DFT results

Calculations on the (110) surface of Lu2NiAl (Fm-3m) with r²SCAN yield a surface energy of 1.22 J/m2.

With r²SCAN, we obtain for the (001) surface of Ti4O5 (I4/m) a surface energy of 1.10 J/m2.

With r²SCAN, we obtain for the Al2Fe4TaTi(1 0 0) surface (P4/mmm) a surface energy of 2.37 J/m2.

Calculations on the Na2CaC2O6(0 0 1) surface (P-4) with r²SCAN yield a surface energy of 0.44 J/m2.

Calculations on the Sr20Ge11(1 0 1) surface (Amm2) with r²SCAN yield a surface energy of 0.58 J/m2.

Calculations on the Os3Ru2V(11-21) surface (P-62m) with r²SCAN yield a surface energy of 3.20 J/m2.

With r²SCAN, we obtain for the (010) surface of BaIrAs2 (Cmcm) a surface energy of 0.56 J/m2.

Calculations on the HfMgAc2Te6(0 1 0) surface (P2_1/c) with r2SCAN+rVV10 yield a surface energy of 0.56 J/m2.

With r²SCAN, we obtain for the (013) surface of AlTiSbO6 (Pnc2) a surface energy of 1.48 J/m2.

With r²SCAN, we obtain for the Zr2Sc2CuRbF16(2 -1 0) surface (P-1) a surface energy of 0.36 J/m2.

With r²SCAN, we obtain for the SnHf3O7(0 1 0) surface (Pca2_1) a surface energy of 0.11 J/m2.

With r²SCAN, we obtain for the (110) surface of CaMgAl2Si2N6 (P1) (remark: may be polar) a surface energy of 1.97 J/m2.

With r²SCAN, we obtain for the pyrochlore Mn2Y2O7(1 1 1) surface (remark: may be polar) a surface energy of 1.45 J/m2.

Calculations on the V6Ca10O25(0001) surface (P-6) with r²SCAN yield a surface energy of 0.75 J/m2.

Calculations on the TaLa2SrS6Cl(0 0 1) surface (P2_1) with r²SCAN yield a surface energy of 0.34 J/m2.

Calculations on the SiC(01-13) surface (P-3m1) with r²SCAN yield a surface energy of 3.25 J/m2. Measurements on SiC (phase not stated) find a mean surface energy of 2.8 J/m² (ceramic).

Calculations on the PbPd5(10-10) surface (P6/mmm) with r²SCAN yield a surface energy of 0.83 J/m2.

With r2SCAN+rVV10, we obtain for the NaGe10MoTe8Se4(10-11) surface (P3m1) a surface energy of 0.42 J/m2.

With r²SCAN, we obtain for the Ir2TaLi(1 1 1) surface (Fm-3m) a surface energy of 2.88 J/m2.

With GGA-PBEsol, we obtain for the Zr4N5H(1 0 1) surface (Cm) a surface energy of 1.26 J/m2.

Calculations on the GeS2(1 1 1) surface (I-43m) with r2SCAN+rVV10 yield a surface energy of 0.40 J/m2.

With r²SCAN, we obtain for the MgBa2Te3(0 0 1) surface (Pnma) a surface energy of 0.35 J/m2.

Calculations on the HfGeTe(0 0 1) surface (P4/nmm) with r2SCAN+rVV10 yield a surface energy of 0.30 J/m2.

Calculations on the Mo3La2O12(1 0 1) surface (P-42_1m) with r²SCAN (remark: perhaps lowered by a distortion) yield a surface energy of 0.46 J/m2.